Crystal & Symmetry & Method & Result \\
\hline
monoclinic Zn2Mg3S5 & C2/m, #12 & r2SCAN & density 3.541 g/cm³; mean distance to the nearest neighbour 2.552 Å; lattice constant a 12.07 Å; lattice constant b 3.642 Å; lattice constant c 8.914 Å; β of the conventional cell 119.4 ° \\
rhombohedral ScFrSe2 & R-3m, #166 & r2SCAN & density 5.871 g/cm³; mean distance to the nearest neighbour 2.975 Å; lattice constant a 4.064 Å; lattice constant c 25.26 Å; mean distance from the Sc site to its 6 nearest neighbours 2.760 Å \\